Crystal & Symmetry & System & Theory & Remark & Result \\
\hline
cleavage of Pt(CH$_{2}$)(CH$_{3}$)(CO)$_{2}$* into Pt(CH$_{3}$)(CO)$_{2}$* and CH$_{2}$* on PtSi(011) terminated by Si (axis convention b < a < c) & - & - & rev-vdW-DF2 & - & Pt-C bond length in the transition state (breaking bond) 3.37 Å; absolute value of the transition-state imaginary frequency, frozen slab 106 cm⁻¹; q$_{Bader}$(ads) at the TS -0.96 e; ZPE correction to the forward barrier -0.05 eV \\
isolated neutral Na–Sb atom pair & - & energies in the center-of-mass system, collision at zero impact parameter, lowest state found & scalar-relativistic PBE0 & not checked against measurements & classical turning point at 1 eV 2.129 Å; classical turning point at 3 eV 1.937 Å; classical turning point at 10 eV 1.600 Å; classical turning point at 30 eV 1.281 Å; classical turning point at 100 eV 0.995 Å; classical turning point at 300 eV 0.756 Å \\
Rh$_{2}$Si & Pnma & (111) face, outer planes as cut: Rh/Rh/Rh/Rh at depths of 0.0/0.1/0.3/0.5 Å, axes: 5.5 × 3.9 × 7.4 Å & r2SCAN+rVV10//rev-vdW-DF2 & not checked against measurements & electron work function 4.3 eV \\
isolated neutral O–Ne atom pair & - & energetically lowest electronic state obtained & scalar-relativistic r2SCAN & - & energy separation of the two lowest-lying electronic configurations found at an internuclear distance of 2.6 Å 0.05 eV \\
amorphous In-Ga-Zn-O (In:Ga:Zn = 2:2:1) & - & O atom (bonded to 1 In and 2 Ga; to 2 In and 2 Ga without the defect; 3.44 Å from the defect) at interstitial H (charge -1; as a hydroxyl; nearest metals Ga at 2.3 Å, In at 2.7 Å, Ga at 2.9 Å, In at 2.9 Å and Ga at 2.9 Å) & r2SCAN & not checked against measurements; a learned potential made the glass; metals trap two of the electrons, and in HSE06 such forms are almost never as stable as charge +1; without the cell's charged background, about 0.2 eV higher per unit of positive charge; with the core hole its sign may differ & initial-state chemical shift of the O 1s binding energy from its mean in the defect-free film -0.20 eV; initial-state ΔBE(O 1s) vs. the same atom without the defect -0.49 eV \\
Mo(110) (clean surface) & - & O atom (in CO; bonded to C, and to 2 Mo of the surface) of the adsorbed product of the step CoCp(CO)2 → Co(C5H5)(CO)* + CO*, adsorbed at a surface density of 0.89 × 10¹⁴ per cm² & RPBE ΔSCF on r2SCAN+rVV10 geometries & not checked against measurements; the product may have lower forms & core-level O 1s binding-energy shift (relative to O bonded to C in gaseous CoCp(CO)2, after adding the adsorbate-free surface's work function) -2.75 eV \\
wurtzite AlN doped with 16.7% Y on the cation sites & - & (0001) thin film under +1% biaxial strain, one quasirandom Al$_{40}$Y$_{8}$N$_{48}$ supercell & LDA & not checked against measurements & static dielectric constant perpendicular to c at fixed strain 9.61; ε$_{33}$^S (static) 12.20 \\
a-SiO$_{2}$ with CH$_{3}$ bonded to surface Si at 4.1 groups/nm² & - & C atom (in C5H2F6O2; bonded to H and 2 C) of reacted hexafluoroacetylacetone (enol) (turned into C6H5F6O2 (with CH3 from the slab, on Si)), adsorbed at a surface density of 0.69 × 10¹⁴ per cm² & r2SCAN ΔSCF on r2SCAN+rVV10 geometries & its lab check passed, but had no case like this; one small patch, and a learned potential made the glass; other products may be lower & E$_{B}$(C 1s) (adsorbate-free surface E$_{vac}$ = 0, calibrated to one experimental line) 289.89 eV \\
Ga-Zn-O in the amorphous phase (Ga:Zn at. ratio 1:1) & - & Ga atom (bonded to 4 O; 2.68 Å from the defect) at interstitial H (charge -1; as a hydroxyl; nearest metals Ga at 2.4 Å, Zn at 2.4 Å, Ga at 2.7 Å, Ga at 2.8 Å and Ga at 2.8 Å) & r2SCAN & not checked against measurements; a learned potential made the glass; metals trap two of the electrons, and in HSE06 such forms are almost never as stable as charge +1; includes a lasting rearrangement of the glass; without the cell's charged background, about 0.2 eV higher per unit of positive charge; with the core hole its sign may differ & initial-state chemical shift of the Ga 1s binding energy from its mean in the defect-free film -0.12 eV; initial-state ΔBE(Ga 1s) vs. the same atom without the defect 0.27 eV \\
gas-phase reaction Te(OEt)2 + NH3 → Te(NH2)(OEt) + EtOH & - & - & r2SCAN-D4//PBE0-D3(BJ) & not checked against measurements & enthalpy change of the reaction at 298 K 12.1 kJ/mol \\
isolated neutral N–Ir atom pair & - & energies in the center-of-mass system, collision at zero impact parameter, lowest state found & scalar-relativistic MP2 & not checked against measurements & classical turning point at 300 eV 0.665 Å; classical turning point at 1000 eV 0.4664 Å; classical turning point at 3000 eV 0.3146 Å \\
a-HfO$_{2}$ (6.7 OH/nm²) & - & tricarbonyl(trimethylenemethane)ruthenium adsorbed on a full inhibitor layer of acetylacetone (enol) (bound by Hacac + OH* → C5H7O2* + H2O; 3.3 per nm²), simulation cell cross-section 1.19 nm² & optB88-vdW//r2SCAN+rVV10 & not checked against measurements; one patch of a glass that a learned potential made & molecular adsorption energy, E(surface + molecule) − E(surface) − E(molecule) -0.72 eV \\
AlH(CH$_{3}$)$_{2}$···SiH$_{3}$SiH$_{2}$Cl product complex formed by gas-phase ligand exchange between Al(CH$_{3}$)$_{2}$Cl and Si$_{2}$H$_{6}$ & - & singlet state & PW6B95-D3(BJ)//ωB97X-D3(BJ) & not checked against measurements & enthalpy minus the summed enthalpies of the isolated reactants, all at 298 K 46.0 kJ/mol \\
Ir$_{2}$LaAs$_{2}$ & P4/nmm & at the r2SCAN equilibrium geometry & PBEsol + Boltzmann transport with a constant mean free path & the same calculation in r2SCAN missed its lab check & initial slope dρ_H/dB of the ordinary Hall resistivity for B ∥ a at 295 K (negative if electron-like) 0.966 ×10⁻¹⁰ m³/C; ordinary Hall coefficient R$_{0}$ in the low-field limit (T = 295 K, H ∥ c, negative for electrons) 4.75 ×10⁻¹⁰ m³/C; ordinary R$_{H}$ at 295 K (low-field limit, directional average, negative if electron-like) 2.23 ×10⁻¹⁰ m³/C \\
perovskite CdTiO3 & - & stress-free, space group Pna21, pseudocubic axes a ≤ b ≤ c & PBEsol & not checked against measurements & mean bridging-anion bond angle between neighbouring octahedra 148.5 deg; greatest deviation of any interaxial angle from 90° 1.4 deg \\
AlN(10$\bar{1}$0) + 4.3 Cl/nm² (adsorbed on the bare surface) & - & reaction 1/2 Cl2(g) → Cl(surface), 0.93 nm^2 surface supercell & rev-vdW-DF2//r2SCAN+rVV10 & not checked against measurements; a rebuilt layer, which a real surface needn't reach & mean ΔE$_{rxn}$ from zero up to this coverage -1.87 eV; mean energy of reaction for raising the coverage from 2.2 per nm² to this value -2.03 eV \\